Simulation summary

Compound, Symmetry, Theory, Threshold energy for direct absorption of 1 per micrometer [eV], Computed E_onset − E_g [eV], Threshold energy for direct absorption of 10 per micrometer [eV], Direct absorption coefficient at 589 nm [per μm], "Ideal solar cell efficiency η (thickness L = 0.5 μm, direct absorption) [%]"
Cs₂Cu₃TiF₁₂, "P2₁/c, #14", r2SCAN shifted to the HSE06 gap, 5.21, 0.29, 5.82, 0.00, 0.0
KBa₂BiO₅, "Immm, #71", r2SCAN shifted to the HSE06 gap, 3.31, 0.36, 3.81, 0.00, 2.3